Computed values

Formula; Space group; Functional; Result
orthorhombic F4 Mn1 Sn1; Fdd2; a study of an altermagnet's splitting in HSE06 (with r²SCAN+U+rVV10's k-mesh correction); mean AM spin splitting at the HSE06 level 0.033 eV
orthorhombic As1 Br3 O1; Pnma; r²SCAN+rVV10; ΔH_f -0.5 eV atom⁻¹